Simulation summary

Crystal	Symmetry	System	Theory	Remark	Specific surface energy [J/m^2]
chalcopyrite MgSiN2	I-42d	(101) surface	DFT-r2SCAN	-	2.71
NaLiMgSiTe4 (100)	I-4, no. 82	-	r²SCAN+rVV10	-	0.43
molybdenum nitride (Mo15N16)	Cm, no. 8	(021) facet	DFT-r2SCAN	-	2.42
calcium vanadium oxide (Ca10V6O25)	P-6, no. 174	(10-11) facet	r²SCAN+U	-	0.74
LiBiZnO2(SO4)	Pnma	(212) surface	DFT-PBEsol	-	0.46
neodymium nickel silicide (NdNiSi2)	Cmcm, no. 63	(111) facet, spin-unpolarized	DFT-r2SCAN	-	1.48
intermetallic SrCu9Al4 (02-21)	R3c, no. 161	-	DFT-r2SCAN	-	1.43
Zn12As7Te2	P1	(10-1) surface	DFT-r2SCAN	-	0.45
intermetallic K3Cu2Au11 (001)	C2/m, no. 12	-	DFT-r2SCAN	-	0.47
LiScZr11O23	P1	(011) surface	DFT-r2SCAN	-	1.24
Rb31BaAcTi7O32 (110)	P1, no. 1	-	DFT-r2SCAN	-	0.33
intermetallic Ba2Pd3Ag14 (01-12)	R-3m, no. 166	-	DFT-r2SCAN	-	0.93
MgNb2Se4	Pbcn	(100) surface	DFT-r2SCAN	-	0.65
CdIn2GeN4 (210)	Pmn21, no. 31	-	DFT-r2SCAN	-	1.53
intermetallic TbCu4Ag (110)	F-43m, no. 216	-	DFT-r2SCAN	-	1.64
CuAu	I41/amd	(112) surface	DFT-r2SCAN	-	1.10
cobalt rhodium sulfide (CoRh2S4)	C2/m, no. 12	(001) facet, spin-unpolarized	r²SCAN+rVV10	-	1.23
lanthanum aluminum carbide (LaAl3C3)	P63mc, no. 186	(10-11) facet	DFT-r2SCAN	may be polar	1.50
niobium sulfide (Nb2S)	P63/mmc, no. 194	(10-10) facet	r²SCAN+D4	perhaps lowered by a distortion	1.71
Al7Ge13Si4Te8 (0001)	P3m1, no. 156	-	optB86b-vdW	-	0.16
iron tantalum oxide (FeTa2O6)	P42/mnm, no. 136	(100) facet	r²SCAN+rVV10	-	1.41
mercury vanadium oxide (Hg3V2O6)	P-1, no. 2	(01-1) facet	r²SCAN+rVV10	-	0.41
intermetallic Ru2VIn (211)	Fm-3m, no. 225	-	r²SCAN+rVV10	-	2.66
chromium titanium oxide (CrTiO5)	Cc, no. 9	(22-1) facet, spin-unpolarized	DFT-r2SCAN	-	0.45